Simulation summary

r2SCAN+U run on monoclinic W2Mg4O9 (space group C2/c) finished: pressure derivative of the band gap = -3.8 meV/GPa, calculated derivative of the band gap with respect to ln V = 0.59 eV, calculated dE_g^dir/d ln V = 0.62 eV, logarithmic derivative of the magnetic moment with respect to volume = 0.16, hydrostatic bulk modulus = 157 GPa
r2SCAN run on cubic ZnFe2V (space group Fm-3m) finished: magnetization M = 0.89 Bohr magnetons per atom